Calculated properties

* V_Se + V_Se (adjacent, same plane) in freestanding 1L WSe$_2$ (2H phase): r2SCAN+rVV10 (remark: not checked against measurements) complex binding energy (neutral defects, positive means attraction) 0.05 eV
* H-adatom-decorated Pt_Mo in isolated 1L 2H-MoS$_2$: r2SCAN+rVV10 (remark: not checked against measurements) complex binding energy (neutral defects, positive means attraction) 2.19 eV